| formula | symmetry | functional | remark | formation energy [eV/atom] | measured |
|---|---|---|---|---|---|
| Se4SnZr | Cmmm, No. 65 | PBEsol | - | -0.67 | - |
| LiO3Ta | Pnma, No. 62 | RPBE | doubtful: it includes the strain energy of another functional's geometry | -2.42 | LiO3Ta (hexagonal, R3c): formation enthalpy = -1419.2 kJ/mol (298 K) |
| AsNi | Cmc2_1, No. 36 | PET-OMat-S (machine-learned potential) | doubtful | -0.28 | AsNi (P63/mmc): formation enthalpy = -73.291 kJ/mol (single crystal, 298.15 K) |
| C2N3Ti4V | R3m, No. 160 | r²SCAN | - | -1.49 | - |
| C11Si | P-6m2, No. 187 | LDA | doubtful: it includes the strain energy of another functional's geometry | 0.64 | - |
| Zn2SSe | P63mc | PBE | - | -0.74 | - |
| ordered AlP0.75As0.25 | Amm2, No. 38 | PBE+D3(BJ) | - | -0.56 | - |
| PrZn5 | P6/mmm, No. 191 | MACE-MPA-0 (machine-learned potential) | - | -0.30 | - |
| MoS2Se2Ta | P3m1, No. 156 | PBE+D3(BJ) | - | -0.89 | - |
| GaLuO3 | Imm2, No. 44 | MACE-MPA-0+D3(BJ) (machine-learned potential) | - | -2.92 | - |
| Mn2PdPt | C2/m, No. 12 | SevenNet-0 (machine-learned potential) | not the ground state | -0.02 | - |
| Ba2O9SrTi3 | Amm2, No. 38 | PBE | doubtful: it includes the strain energy of another functional's geometry | -3.07 | - |